DFT (PBEsol) run on rock salt GaN with Zn on 8.33% of the cation sites and Hf on 8.33% of the cation sites, stress-free, one quasi-random Ga40Zn4Hf4N48 cell (remark: the same calculation in HSE06 missed its lab check) finished: computed band gap (counting any defect levels) = 0.7 eV
HSE06 hybrid DFT run on HfO2:Sn (25 cat%) in the monoclinic P21/c phase, no applied stress, one SQS realization with cell contents Hf24Sn8O64 (remark: not checked against measurements) finished: computed band gap (counting any defect levels) = 5.0 eV
r²SCAN+rVV10 run on zinc blende Al0.75Sc0.25N with Lu on 2.08% of the cation sites, stress-free, one quasi-random Al35Sc12LuN48 cell (remark: the same calculation in HSE06 missed its lab check) finished: computed band gap (counting any defect levels) = 3.3 eV
r²SCAN+rVV10 run on orthorhombic Pbcn Hf0.5Zr0.5O2, in-plane lattice fixed to the polar phase's (111) plane at +3% biaxial strain, most stable orientation of this phase, one Hf16Zr16O64 special quasirandom structure (remark: not checked against measurements) finished: computed band gap = 5.0 eV
DFT (PBEsol) run on wurtzite Zn0.67Mg0.33O doped with Sc (4.17% of cation sites), charge-compensated by cation vacancies (2.08% of cation sites), no applied stress, one SQS realization with cell contents Zn29Mg16Sc2O48 (remark: the same calculation in HSE06 missed its lab check) finished: computed band gap (counting any defect levels) = 1.3 eV
HSE06 on r²SCAN+rVV10 geometries run on t-phase ZrO2 (P42/nmc) with 6.25% Al (cation-site basis) and 1.56% compensating O vacancies (O-site basis), in-plane lattice fixed to the polar phase's (111) plane at 0% biaxial strain, most stable orientation of this phase, one Zr30Al2O63 special quasirandom structure (remark: not checked against measurements) finished: computed band gap (counting any defect levels) = 5.4 eV
G0W0@PBEsol on r²SCAN+rVV10 geometries run on anatase TiO2 (space group I41/amd) (remark: not checked against measurements) finished: computed band gap = 3.9 eV [expt.: band gap = 3.2 eV (anatase)]
HSE06 hybrid DFT run on Hf0.25Zr0.75O2, polar orthorhombic Pca21 structure, O sublattice 3.12% vacant with no charge compensation, no applied stress, one SQS realization with cell contents Zr24Hf8O62 (remark: not checked against measurements) finished: computed band gap (counting any defect levels) = 2.2 eV
DFT (PBEsol) run on layered hexagonal (held flat) AlN with Sc on 16.7% of the cation sites, with the dopants filling whole columns along c, stress-free, Al40Sc8N48 cell (remark: the same calculation in HSE06 missed its lab check) finished: computed band gap (counting any defect levels) = 1.8 eV
HSE06 on r²SCAN+rVV10 geometries run on wurtzite AlN, (0001) film at +3% biaxial strain (remark: this method missed its lab check) finished: computed band gap = 5.0 eV
DFT-LDA run on (Mg, Hf)-codoped w-AlN with Mg on 25% and Hf on 25% of cation sites, no applied stress, one SQS realization with cell contents Al24Mg12Hf12N48 (remark: the same calculation in HSE06 missed its lab check) finished: computed band gap (counting any defect levels) = 1.9 eV
r2SCAN meta-GGA run on orthorhombic antipolar HfO2 (space group No. 61, Pbca) containing cerium on 37.5% of its cation sites, no applied stress, one SQS realization with cell contents Hf20Ce12O64 (remark: not checked against measurements) finished: computed band gap (counting any defect levels) = 2.1 eV
HSE06 on r²SCAN+rVV10 geometries run on zinc blende AlN with Zn on 8.33% of the cation sites and Ta on 4.17% of the cation sites, stress-free, one quasi-random Al42Zn4Ta2N48 cell (remark: this method missed its lab check) finished: computed band gap (counting any defect levels) = 2.5 eV
r²SCAN+rVV10 run on orthorhombic antipolar Hf0.5Zr0.5O2 (space group No. 61, Pbca) containing silicon on 6.25% of its cation sites, in-plane lattice fixed to the polar phase's (111) plane at +3% biaxial strain, most stable orientation of this phase, one Hf15Zr15Si2O64 special quasirandom structure (remark: not checked against measurements) finished: computed band gap (counting any defect levels) = 4.0 eV
HSE06 on r²SCAN+rVV10 geometries run on cerium-doped Pca2_1 HfO2 (12.5% of cation sites) with the dopants filling neighbouring cation planes perpendicular to the polar c axis successively, Hf28Ce4O64 cell relaxed to zero stress, P reversal in 32 f.u., lowest-energy path obtained with no constraints imposed finished: computed band gap (at the transition state) = 3.9 eV
HSE06 on r²SCAN+rVV10 geometries run on V,N-codoped t-Hf0.5Zr0.5O2 (P42/nmc) with 12.5% V on the cation sublattice and 6.25% N on the anion sublattice, no applied stress, one SQS realization with cell contents Hf14Zr14V4O60N4 (remark: not checked against measurements; the tetragonal cell is distorted, and is tetragonal only on average) finished: computed band gap (counting any defect levels) = 3.6 eV
HSE06 on r²SCAN+rVV10 geometries run on α-PbO2-type TiO2 co-doped with 1 V on Ti sites and 1 N on O sites in 8 formula units, most stable arrangement identified, P1 cell fully relaxed at 0 GPa (remark: not checked against measurements; the α-PbO2-type cell's phonons weren't tested) finished: computed band gap = 3.5 eV
HSE06 hybrid DFT run on polar orthorhombic (Pca21) HfO2 with Zr on 50% of the cation sites, with the dopants filling adjacent cation planes in turn, normal to the polar phase's a axis, stress-free, Hf16Zr16O64 cell finished: computed band gap (counting any defect levels) = 5.7 eV
HSE06 hybrid DFT run on iron-doped HfO2, monoclinic P21/c polymorph, 18.8% cation-site substitution, 4.69% of O sites vacant as compensation, no applied stress, one SQS realization with cell contents Hf26Fe6O61 (remark: not checked against measurements; an electronic state is unsure) finished: computed band gap (counting any defect levels) = 3.3 eV
HSE06 on r²SCAN+rVV10 geometries run on (Zn, Sb) co-doped TiO2 in the α-PbO2 structure (1 Zn and 2 Sb on Ti sites per 8 f.u.), most stable arrangement identified, C2 cell fully relaxed at 0 GPa (remark: not checked against measurements; the α-PbO2-type cell's phonons weren't tested) finished: computed band gap = 4.0 eV
HSE06 hybrid DFT run on wurtzite-structure GaN with 4.17% of its cation sites occupied by Y, no applied stress, one SQS realization with cell contents Ga46Y2N48 (remark: this method missed its lab check) finished: computed band gap (counting any defect levels) = 3.2 eV
r²SCAN+rVV10 run on aluminum-doped Hf0.5Zr0.5O2, monoclinic P21/c polymorph, 6.25% cation-site substitution, 1.56% of O sites vacant as compensation, in-plane lattice fixed to the polar phase's (111) plane at +2% biaxial strain, most stable orientation of this phase, one Hf15Zr15Al2O63 special quasirandom structure (remark: not checked against measurements) finished: computed band gap (counting any defect levels) = 4.3 eV
HSE06 on r²SCAN+rVV10 geometries run on zinc blende AlN with O on 6.25% of the anion sites and compensating vacancies on 2.08% of the cation sites, stress-free, Al47N45O3 cell (remark: this method missed its lab check) finished: computed band gap (counting any defect levels) = 3.5 eV
HSE06 on r²SCAN+rVV10 geometries run on perovskite phase of BaTiO3, (110) film at -2% biaxial strain, space group Amm2 (remark: not checked against measurements) finished: computed band gap = 3.6 eV
HSE06 hybrid DFT run on Hf0.5Zr0.5O2:Sn (12.5 cat%) in the monoclinic P21/c phase, no applied stress, one SQS realization with cell contents Hf14Zr14Sn4O64 (remark: not checked against measurements) finished: computed band gap (counting any defect levels) = 5.2 eV
DFT-LDA run on polar orthorhombic (Pca21) ZrO2, (101) film at -3% biaxial strain (remark: not checked against measurements) finished: computed band gap = 3.9 eV
HSE06 on r²SCAN+rVV10 geometries run on the 180° domain wall on (100) in polar orthorhombic (Pca21) Hf0.5Zr0.5O2, with the tetragonal pattern reversed and the polar layers in register, cations ordered in planes that alternate along a (remark: not checked against measurements) finished: computed band gap (of a single domain, on the supercell's k-mesh) = 5.7 eV, computed band gap (with the walls, on the supercell's k-mesh) = 5.8 eV, valence band edge relative to a single domain's = -0.03 eV, conduction band edge relative to a single domain's = -0.02 eV
HSE06 hybrid DFT run on yttrium and fluorine co-doped monoclinic HfO2 (P21/c) with cation-site and anion-site dopant fractions of 6.25% and 3.12% respectively, no applied stress, one SQS realization with cell contents Hf30Y2O62F2 (remark: not checked against measurements) finished: computed band gap (counting any defect levels) = 5.8 eV
DFT (PBEsol) run on non-polar orthorhombic (Pbcn) HfO2 with V on 12.5% of the cation sites and compensating vacancies on 3.12% of the cation sites, stress-free, one quasi-random Hf27V4O64 cell (remark: not checked against measurements) finished: computed band gap (counting any defect levels) = 2.2 eV
DD-PBE0 on r²SCAN+rVV10 geometries run on perovskite phase of LaLuO3, (001) film, -3% epitaxial strain, P21/m structure (remark: not checked against measurements; 4f levels left out) finished: computed band gap = 6.9 eV
HSE06 hybrid DFT run on wurtzite-structure AlN with 50% of its cation sites occupied by Ga, no applied stress, one SQS realization with cell contents Al24Ga24N48 (remark: this method missed its lab check) finished: computed band gap (counting any defect levels) = 4.3 eV
DFT (PBEsol) run on Zn-substituted Pbca ZrO2 (antipolar orthorhombic), Zn/(all cations) = 9.38%, compensating O vacancy site fraction = 4.69%, no applied stress, one SQS realization with cell contents Zr29Zn3O61 (remark: not checked against measurements) finished: computed band gap (counting any defect levels) = 3.4 eV